DFT results

| Compound | System | Method | Remark | Result |
|---|---|---|---|---|
| clean (110) surface of InAs | reaction Ti(NMe2)4 → Ti(NMe2)3* + NMe2* (dissociative adsorption), cell cross-section 1.57 nm² parallel to the surface | r2SCAN+rVV10 | not checked against measurements | ΔE_ads before reaction (negative if bound) -1.33 eV; energy change on going from the separated reactants to the product -0.93 eV |
| α-cristobalite SiO2(101) slab with 4.9 single Si–OH groups per square nanometer of surface | reaction O-Ta(NtBu)(NEtMe)2* + H2O → O-Ta(NtBu)(NEtMe)(OH)* + HNEtMe (co-reactant's ligand exchange; following O-H* + Ta(NtBu)(NEtMe)3 → O-Ta(NtBu)(NEtMe)2* + HNEtMe; the grafted Ta is bonded to one O of the surface), calculated in a cell of 1.63 square nanometers | HSE06-D3(BJ)//r2SCAN+rVV10 | not checked against measurements; the reference surface relaxed to a lower form | pre-reaction adsorption energy (negative = energetically favorable) -0.70 eV; reaction energy from separated reactants to separated products 0.22 eV; E_rxn at the preferred site among those considered (non-interacting reactants to non-interacting products) -0.40 eV; energy of the adsorbed products relative to the separated reactants, prior to desorption -0.60 eV; desorption energy E_des of the gaseous product 0.82 eV |